Formula & Symmetry & Theory & Remark & Result \\
\hline
SrMnO$_{6}$S & P$\bar{1}$ & r2SCAN+U & the magnetic order is undecided & net spin moment 0.17 μB/atom \\
CuTiS2 & P2/m & r2SCAN+rVV10 & - & volume per atom 16.2 A^3/atom \\